We ran r2SCAN on UMoB4 (Pbam) and found that its Fermi-level DOS projected onto U 6d orbitals (per eV per U atom) is 0.19, its Fermi-level DOS projected onto U 5f orbitals (per eV per U atom) is 1.45, its Fermi-level DOS projected onto Mo 4d orbitals (per eV per Mo atom) is 0.71 and its Fermi-level DOS projected onto B 2p orbitals (per eV per B atom) is 0.069.